{"compound": "Ba3SiO5", "space_group": "I4/mcm", "system": "(112) surface", "method": "r2SCAN", "surface energy [J/m²]": 0.78}
{"compound": "LaPd2Al2(104) slab", "space_group": "P4/nmm", "method": "r2SCAN", "surface energy [J/m²]": 1.32}
{"compound": "Fe3Ir2(001) slab", "space_group": "C2/m", "method": "r2SCAN", "surface energy [J/m²]": 2.67}
{"compound": "Sm3Au3Bi4(332) slab", "space_group": "I-43d", "method": "r2SCAN", "surface energy [J/m²]": 0.84}
{"compound": "murdochite-type Mg6MnO8(210) slab", "method": "r2SCAN+U", "surface energy [J/m²]": 1.87}
{"compound": "FeAlTiO5(011) slab", "space_group": "Cmc2_1", "method": "r2SCAN", "remark": "may be polar", "surface energy [J/m²]": 1.13}
{"compound": "MnSn(110) slab", "space_group": "P4/nmm", "method": "r2SCAN", "surface energy [J/m²]": 0.56}
{"compound": "Ta5B6(081) slab", "space_group": "Cmmm", "method": "r2SCAN", "surface energy [J/m²]": 3.20}